We ran r2SCAN+D4 on 1T-CrTe2 and found that its exfoliation energy per unit area is 25.1 meV/Å^2 and its exfoliation energy without dispersion correction is 11.5 meV/Å^2.
We ran r2SCAN+rVV10 on rhombohedral Ba5Ru2O9I2 (R3m, No. 160) and found that its E_f is -2.32 eV atom⁻¹.